MgCd2Se2S [Cmc21], holes | HSE06 + SOC | Seebeck coefficient at 300 K (doping 1e+18 per cm³) 545 μV/K | Seebeck coefficient at 300 K (doping 1e+19 per cm³) 350 μV/K | Seebeck coefficient at 300 K (doping 1e+20 per cm³) 175 μV/K | Seebeck coefficient at 300 K (doping 1e+21 per cm³) 53 μV/K
Ca3AlN3 [P21/c], electron transport | HSE06 + SOC | Seebeck coefficient at 300 K (doping 1e+18 per cm³) -359 μV/K | Seebeck coefficient at 300 K (doping 1e+19 per cm³) -177 μV/K | Seebeck coefficient at 300 K (doping 1e+20 per cm³) -45 μV/K | Seebeck coefficient at 300 K (doping 1e+21 per cm³) -54 μV/K
CsLi2(NH2)3 [Cmcm], electron transport | HSE06 + SOC | Seebeck coefficient at 300 K (doping 1e+18 per cm³) -398 μV/K | Seebeck coefficient at 300 K (doping 1e+19 per cm³) -208 μV/K | Seebeck coefficient at 300 K (doping 1e+20 per cm³) -67 μV/K
Zr3TiO8 [I-42m], electron transport | HSE06 + SOC | Seebeck coefficient at 300 K (doping 1e+18 per cm³) -718 μV/K | Seebeck coefficient at 300 K (doping 1e+19 per cm³) -520 μV/K | Seebeck coefficient at 300 K (doping 1e+20 per cm³) -322 μV/K | Seebeck coefficient at 300 K (doping 1e+21 per cm³) -137 μV/K
SnNb2O6 [C2/c], holes | r²SCAN + SOC | Seebeck coefficient at 300 K (doping 1e+18 per cm³) 553 μV/K | Seebeck coefficient at 300 K (doping 1e+19 per cm³) 356 μV/K | Seebeck coefficient at 300 K (doping 1e+20 per cm³) 168 μV/K | Seebeck coefficient at 300 K (doping 1e+21 per cm³) 40 μV/K
diarsenic triselenide (As2Se3) [C2/m], electron transport | HSE06 + SOC | Seebeck coefficient at 300 K (doping 1e+18 per cm³) -417 μV/K | Seebeck coefficient at 300 K (doping 1e+19 per cm³) -221 μV/K | Seebeck coefficient at 300 K (doping 1e+20 per cm³) -61 μV/K | Seebeck coefficient at 300 K (doping 1e+21 per cm³) -33 μV/K
CaTe2 [I4/mcm], electron transport | r²SCAN + SOC (remark: The undoped crystal's own electrons and holes change the coefficient by 10 μV/K or more up to 10¹⁸ per cm³ at 300 K, up to 10¹⁹ at 600 K and up to 10²⁰ at 900 K, and the second set's often at heavier doping and lower temperature too. Those values hang on the gap, and on giving electrons and holes the same relaxation time. r2SCAN usually makes a gap too narrow. HSE06 gives these bands a gap of 0.58 eV) | Seebeck coefficient at 300 K (doping 1e+18 per cm³) -600 μV/K | Seebeck coefficient at 300 K (doping 1e+19 per cm³) -439 μV/K | Seebeck coefficient at 300 K (doping 1e+20 per cm³) -252 μV/K | Seebeck coefficient at 300 K (doping 1e+21 per cm³) -111 μV/K
YOF [P21/c], holes | r²SCAN + SOC | Seebeck coefficient at 300 K (doping 1e+18 per cm³) 775 μV/K | Seebeck coefficient at 300 K (doping 1e+19 per cm³) 577 μV/K | Seebeck coefficient at 300 K (doping 1e+20 per cm³) 379 μV/K | Seebeck coefficient at 300 K (doping 1e+21 per cm³) 186 μV/K
half-Heusler ScPdSb, hole transport | HSE06 + SOC | Seebeck coefficient at 300 K (doping 1e+18 per cm³) 415 μV/K | Seebeck coefficient at 300 K (doping 1e+19 per cm³) 224 μV/K | Seebeck coefficient at 300 K (doping 1e+20 per cm³) 81 μV/K | Seebeck coefficient at 300 K (doping 1e+21 per cm³) 26 μV/K
PtS4F [P-1], electrons | r²SCAN + SOC | Seebeck coefficient at 300 K (doping 1e+18 per cm³) -606 μV/K | Seebeck coefficient at 300 K (doping 1e+19 per cm³) -409 μV/K | Seebeck coefficient at 300 K (doping 1e+20 per cm³) -223 μV/K | Seebeck coefficient at 300 K (doping 1e+21 per cm³) -83 μV/K
MgPdF6 [P-31c], electrons | r²SCAN + SOC | Seebeck coefficient at 300 K (doping 1e+18 per cm³) -768 μV/K | Seebeck coefficient at 300 K (doping 1e+19 per cm³) -569 μV/K | Seebeck coefficient at 300 K (doping 1e+20 per cm³) -372 μV/K | Seebeck coefficient at 300 K (doping 1e+21 per cm³) -180 μV/K
silver bismuth sulphide (AgBiS2) [R-3m], electron transport | r²SCAN + SOC (remark: The undoped crystal's own electrons and holes change the coefficient by 10 μV/K or more up to 10¹⁹ per cm³ at 600 K and up to 10²⁰ at 900 K, and the second set's often at heavier doping and lower temperature too. Those values, of which some even have their sign reversed, hang on the gap, and on giving electrons and holes the same relaxation time. r2SCAN usually makes a gap too narrow. HSE06 gives these bands a gap of 0.67 eV) | Seebeck coefficient at 300 K (doping 1e+18 per cm³) -402 μV/K | Seebeck coefficient at 300 K (doping 1e+19 per cm³) -224 μV/K | Seebeck coefficient at 300 K (doping 1e+20 per cm³) -87 μV/K | Seebeck coefficient at 300 K (doping 1e+21 per cm³) -34 μV/K